Formula  Symmetry  Functional  Remark  Result
Al2SiO  I-42d, tetragonal  r2SCAN + spin-orbit coupling  The undoped crystal's own electrons and holes change the coefficient by 10 μV/K or more up to 10²⁰ per cm³ at 300 K, up to 10²¹ at 600 K and up to 10²¹ at 900 K, and the second set's often at heavier doping and lower temperature too. Those values hang on the overlap, and on giving electrons and holes the same relaxation time. r2SCAN can close a real gap. HSE06 gives these bands no gap  intrinsic thermopower at 300 K with a scattering rate proportional to the density of states -12 μV/K; intrinsic thermopower at 600 K with a scattering rate proportional to the density of states -33 μV/K; intrinsic thermopower at 900 K with a scattering rate proportional to the density of states -36 μV/K
HgCd4Se5  R3m, rhombohedral  HSE06 + spin-orbit coupling  -  intrinsic thermopower at 600 K with a scattering rate proportional to the density of states -720 μV/K; intrinsic thermopower at 900 K with a scattering rate proportional to the density of states -477 μV/K